Computed values

According to HSE06 hybrid DFT, N on O's site next to interstitial F in bixbyite In2O3 (space group Ia-3) (charge -1, spin 1/2, about C1 symmetry) (remark: a lower, rearranged state exists) has a spin population summed over all F atoms of 0.00 electrons, a spin population summed over all In atoms of 0.00 electrons, a spin population summed over all N atoms of 0.85 electrons and a spin population summed over all O atoms of 0.16 electrons. At the HSE06 hybrid DFT level, the Zn–F complex (Zn_Si–Fᵢ) in c-Si (defect charge +1, total spin 1, approximate point group Cs) (remark: the ground state is unsure; not fully relaxed; sensitive to the k-mesh) shows a spin population summed over all F atoms of 0.03 electrons, a spin population summed over all Si atoms of 1.73 electrons and a spin population summed over all Zn atoms of 0.24 electrons. According to HSE06 hybrid DFT, the F–vacancy complex (F_O–V_O) in m-HfO₂ (q = -2, S = 1/2, 4-fold and 3-fold coordinated O sites with mean Hf–O distances of 2.20 and 2.08 Å, approximate C1 symmetry) has a spin population summed over all F atoms of 0.00 electrons, a spin population summed over all Hf atoms of 0.68 electrons and a spin population summed over all O atoms of 0.32 electrons. At the DD-PBE0 on HSE06 geometries level, F on O's site next to F on O's site in α-quartz SiO2 (space group P3221) (charge +1, spin 1/2, about C1 symmetry) (remark: this charge is never the stable one) shows a spin population summed over all F atoms of 0.11 electrons, a spin population summed over all O atoms of 0.25 electrons and a spin population summed over all Si atoms of 0.64 electrons. According to PBEsol on HSE06 geometries, the F–H complex (F_O–Hᵢ) in m-ZrO₂ (S = 1/2 center of charge +1 and roughly C1 symmetry, on the O site coordinated by 3 Zr at 2.09 Å on average) (remark: this charge is never the stable one) has a spin population summed over all F atoms of 0.01 electrons, a spin population summed over all H atoms of 0.01 electrons, a spin population summed over all O atoms of 0.32 electrons and a spin population summed over all Zr atoms of 0.66 electrons. According to r2SCAN on HSE06 geometries, the F–vacancy complex (F_N–V_Ga) in hexagonal GaN (q = 0, S = 1/2, approximately C1 symmetry) has a spin population summed over all F atoms of 0.00 electrons, a spin population summed over all Ga atoms of -0.02 electrons and a spin population summed over all N atoms of 1.02 electrons. At the DD-PBE0 on HSE06 geometries level, the F–vacancy complex (F_O–V_Sn) in cassiterite (SnO₂) (q = -2, S = 1/2, approximately C1 symmetry) shows a spin population summed over all F atoms of 0.00 electrons, a spin population summed over all O atoms of 1.01 electrons and a spin population summed over all Sn atoms of -0.01 electrons. At the PBEsol on HSE06 geometries level, the F–F complex (F_O–Fᵢ) in InGaZnO₄ (space group P2/m) (Ga and Zn ordered in rows, charge +2, spin 1, on the O site with 2 Ga and 2 Zn at a mean 1.99 Å, about C1 symmetry) (remark: the defect's images may have set the spin's place) shows a spin population summed over all F atoms of 0.02 electrons, a spin population summed over all Ga atoms of -0.01 electrons, a spin population summed over all In atoms of 0.00 electrons, a spin population summed over all O atoms of 1.86 electrons and a spin population summed over all Zn atoms of 0.13 electrons. According to PBEsol on HSE06 geometries, the F–vacancy complex (F_O–V_Ga) in β-Ga₂O₃ (q = +1, S = 3/2, Ga site (4 O neighbors, d_avg = 1.84 Å) and O site (3 Ga neighbors, d_avg = 1.91 Å), near-Cs symmetry) (remark: the ground state is unsure) has a spin population summed over all F atoms of 0.00 electrons, a spin population summed over all Ga atoms of -0.04 electrons and a spin population summed over all O atoms of 3.04 electrons. At the PBEsol on HSE06 geometries level, the F–vacancy complex (F_O–V_N) in sinoite (Si₂N₂O) (q = -1, S = 1/2, approximately C1 symmetry) shows a spin population summed over all F atoms of 0.02 electrons, a spin population summed over all N atoms of 0.21 electrons, a spin population summed over all O atoms of 0.04 electrons and a spin population summed over all Si atoms of 0.73 electrons. According to r2SCAN on HSE06 geometries, the vacancy–F complex (V_Ge–Fᵢ) in diamond-cubic Ge (space group Fd-3m) (at the measured lattice, charge -2, spin 1/2, about C1 symmetry) (remark: probably depends on the cell's size; sensitive to the k-mesh) has a spin population summed over all F atoms of 0.02 electrons and a spin population summed over all Ge atoms of 0.98 electrons. According to r2SCAN on HSE06 geometries, a vacancy of Ge next to interstitial F in zinc-blende SiGe (space group F-43m) (an ordered alloy, charge -2, spin 1/2, about Cs symmetry) has a spin population summed over all F atoms of 0.02 electrons, a spin population summed over all Ge atoms of 0.61 electrons and a spin population summed over all Si atoms of 0.37 electrons.